DFT results

Sc2TiCu3 in Cmmm by rev-vdW-DF2 → magnetic moment per atom 0.16 μ_B/atom
Ga2Te2S3 in C2/m by LDA → Γ-point frequency of the computational cell's topmost phonon branch 332.3 cm-1